DFT results

PBEsol on HSE06 geometries predicts that Zn on In's site in InGaZnO4 in P2/m (Ga and Zn ordered in rows, charge +1, spin 1, on the In site with 6 O at a mean 2.19 Å, about Cs symmetry, nucleus: In with 6 O at 2.15 to 2.24 Å, 2.24 Å from the atom with the most spin, mean of 2 alike) (remark: the isotropic part lacks core polarization) has an isotropic part of the ¹¹⁵In hyperfine interaction of -22.3 MHz and a ¹¹⁵In dipolar hyperfine coupling T (A∥ = A_iso + 2T) of -0.36 MHz.
r²SCAN+rVV10 predicts that an originally bare rutile-type TiO₂(110) slab with 0.9 O nm⁻² removed and 2 F added in place of each (1.15 nm² surface cell) (remark: a rebuilt layer, which a real surface needn't reach; sensitive to the slab's thickness) has a mean net atomic charge (Bader) of added F with 2 Ti neighbors of -0.72 e and a d(F-Ti), mean for added F bonded to 2 Ti of 1.990 Å.
ωB97M-V//ωB97X-D3(BJ) gives the gas-phase DEA reaction WSCl + e⁻ → WCl⁻ + S (remark: not checked against measurements) a reaction threshold energy from thermochemistry at 0 K of 3.77 eV.
harmonic transition-state theory on optB88-vdW//rev-vdW-DF2 predicts that the reaction Ru(hfac)2* → Ru(hfac)* + hfac* on Ru(0001) (hfac: hexafluoroacetylacetonate) (remark: the same calculation in rev-vdW-DF2 missed its lab check on barriers) has a log10 of the forward rate constant in s⁻¹ at 200 °C of 3.4, a log10 of the forward rate constant in s⁻¹ at 300 °C of 5.3, a log10 of the forward rate constant in s⁻¹ at 400 °C of 6.6 and a log10 k_b (s⁻¹ per site, unit coverages) at 300 °C of 8.2.
r²SCAN+rVV10 predicts that wurtzite AlN with Mg on 16.7% of the cation sites and Si on 16.7% of the cation sites ((0001) film at -1% biaxial strain, one quasi-random Al32Mg8Si8N48 cell) (remark: the same calculation in HSE06 missed its lab check) has a calculated band gap (counting any defect levels) of 3.55 eV.
PBEsol gives hexagonal ZrCo₆Ge₆ in P6/mmm (r2SCAN-optimized geometry) a ρ₀λ product along a (constant mean free path approximation) of 33.1 ×10⁻¹⁶ Ω m², a c-axis ρ₀λ figure of merit in the constant-mean-free-path approximation of 7.68 ×10⁻¹⁶ Ω m² and a ρ·λ (constant-MFP model, with ρ taken as 3/Tr σ) of 15.7 ×10⁻¹⁶ Ω m².
PBEsol ΔSCF on r²SCAN+rVV10 geometries predicts that a surface Mo atom (bonded to 10 Mo, and to O of the adsorbate; 0.1 Å above the adsorbate-free surface's top heavy atom; one of 6 alike) beside intact adsorbed RuO4 on bare Mo(110) (coverage 0.89 per nm²) (remark: its lab check passed, but had no case like this; partly dissociated, with a bond stretched by over 18%; at best metastable, as a reacted form is lower) has a BE(Mo 3d5/2) relative to the Fermi edge with single-line experimental calibration of 227.86 eV and a XPS chemical shift of Mo 3d5/2 from the substrate component of -0.03 eV.
TASK predicts that an O vacancy with added N near the interface of amorphous HfO2 on amorphous In2O3 (5.4 Å into the amorphous HfO2 from interface 1) (remark: one site in one model; a metastable level in HSE06; the same calculation in HSE06 missed its lab check) has a (0/-1) charge transition level above the VBM of amorphous In₂O₃ of 0.75 eV.